Task: estimate the r2SCAN+rVV10 result for C8H10Li4O13 (space group C2221, No. 20).
Answer: electron density of states mass 3.6 m_e, effective density of conduction states at 300 K 1.7e+20 per cm³, distance to the next conduction band 0.00 eV, hole mass 11 m_e, hole density of states mass 13 m_e and effective density of valence states at 300 K 1.2e+21 per cm³